gaseous IrCl3(NH2) (name: amidotrichloroiridium) was studied in ωB97M-V//ωB97X-D3(BJ), where its ground-state multiplicity equals 2. NH3-promoted Si–N hydrolysis of the silicon nitride model cluster Si(OH)3-NH2 in water (extra explicit waters: 3, etchant: 1 M, mechanism: associative) was studied in ωB97M-V/SMD//B3LYP-D4 (remark: this method missed its lab check; ωB97M-V's Si-N barriers are far below those from measured etch rates), where its activation free energy at 25 °C (largest rise from the reactants or any earlier minimum) equals 44.3 kJ mol⁻¹, its log10 of the reaction rate per bond in 1/s from the Eyring equation at 25 °C with 1 M etchant equals 5.0 and its log10 of the dilute-limit bimolecular TST rate constant per bond in M⁻¹ s⁻¹ at 25 °C equals 5.0.